Calculated properties

DD-RSH-CAM gives NaNO3 (space group R-3c) (on the lattice of AgNO3) a calculated band gap of 9.62 eV.
PET-OMat-S (machine-learned potential) gives tetragonal AuNi₂MgN (space group P4/mmm) a lowest optical phonon at the zone centre (negative if imaginary) of 96.74 cm⁻¹.